Simulation summary

HSE06 on r²SCAN+rVV10 geometries gives layered hexagonal AlN co-doped with 8.33 cat% Mg and 8.33 cat% Zr, held flat (epitaxially strained to the (0001) plane of the wurtzite phase at 0% biaxial strain, single Al40Mg4Zr4N48 SQS) (remark: not checked against measurements) an E_VBM − E_VBM(wurtzite film), aligned at the anions of 1.17 eV and a conduction-band edge referenced to that of the wurtzite film, with anion-site alignment of 0.17 eV.
HSE06 on r²SCAN+rVV10 geometries predicts that layered hexagonal (held flat) AlN with Zn on 8.33% of the cation sites and Zr on 8.33% of the cation sites (clamped to the wurtzite phase's (0001) plane at +2% biaxial strain, one quasi-random Al40Zn4Zr4N48 cell) (remark: not checked against measurements) has an E_VBM − E_VBM(wurtzite film), aligned at the anions of 0.75 eV and a conduction-band edge referenced to that of the wurtzite film, with anion-site alignment of 0.24 eV.
HSE06 on r²SCAN+rVV10 geometries gives GaN in the flat-layer P6_3/mmc-type hexagonal structure (planarity imposed), 33.3% of cation sites occupied by Gd (epitaxially strained to the (0001) plane of the wurtzite phase at +1% biaxial strain, single Ga32Gd16N48 SQS) (remark: not checked against measurements; 4f levels left out) an E_VBM − E_VBM(wurtzite film), aligned at the anions of 0.54 eV and a conduction-band edge referenced to that of the wurtzite film, with anion-site alignment of 0.07 eV.